Simulation summary

AlN(101̄0) surface terminated by one NH₂ per top-layer Al and one H per top-layer N, reaction N-H* + ZrCp(NMe2)3 → N-Zr(C5H5)(NMe2)2* + HNMe2 (first ligand exchange), surface cell area 0.93 nm² / rev-vdW-DF2//r2SCAN+rVV10 (remark: not checked against measurements) / adsorption energy before reaction (negative if bound) -0.79 eV / reaction energy (from the separated reactants to the separated products) -0.29 eV / reaction energy (from the separated reactants to the separated products, at the best site found) -0.38 eV / reaction energy (from the separated reactants to the adsorbed products, before desorption) 0.05 eV
reduced-density amorphous InGaZnO₄ (ρ = 5.53 g cm⁻³), Ga atom (bonded to 4 O; 3.16 Å from the defect) at an O vacancy holding one H (charge +1; as H on metal; the missing O was bonded to 2 In, 1 Ga and 1 Zn; nearest metals Ga at 1.7 Å, Zn at 2.0 Å, In at 2.6 Å, In at 2.9 Å and Ga at 3.2 Å) / r2SCAN (remark: not checked against measurements; a learned potential made the glass; without the cell's charged background, about 0.2 eV higher per unit of positive charge; with the core hole its sign may differ) / initial-state Ga 1s binding-energy shift (relative to its element's mean in the defect-free film) 0.44 eV / initial-state Ga 1s binding-energy shift (relative to the same atom without the defect) 0.11 eV